When orthorhombic HfZr₄Al (space group Amm2) is calculated with DFT-PBEsol, the formation energy is -0.1 eV/atom.

When a thin film exposing the (110) face of RhPdZnGa (thickness t ≈ 8 Å) is calculated with N12-SX, the theoretical band gap is 0.0 eV.

When Sr-site Na (NaSr) in tetragonal Sr₂CoMoO₆ (1 out of 6) is calculated with DFT-r2SCAN (remark: not the ground state; doubtful: two programs disagree under PBEsol), the density of states within about 0.4 eV of the Fermi level is 0.183 states/eV per atom, the spin polarisation near the Fermi level is -95.51 % and the net spin moment of the cell is 10 μB.

We ran DFT-r2SCAN on a neutral Ni vacancy in ZrNiCuZn (space group F-43m) (32-atom cell) and found that its mean outward shift of the defect site's first shell of neighbours is -0.009 Å and its largest shift of a host atom is 0.063 Å.

When C-site B (BC) (site 4 of 4) in trigonal Ta₇NbC₄ (space group P3m1) (x_B = 25%) is calculated with DFT-PBEsol, the theoretical gap between filled and empty levels is 0.000 eV.

We ran r2SCAN+SOC on orthorhombic Au₈Ag₃Al₂(010) (space group Cmmm) (7.5 Å thick) and found that its theoretical band gap is 0.0 eV.

We ran DFT-r2SCAN on S-site Bi (BiS) (site 3 of 3) in wurtzite-stannite CZTS (1 out of 16) and found that its substitution energy is 2.6 eV.

We ran DFT-PBEsol on the (100) surface of YCoRuGe2 (space group I-4m2) (10.1 Å film) and found that its surface energy is 2.1 J/m2.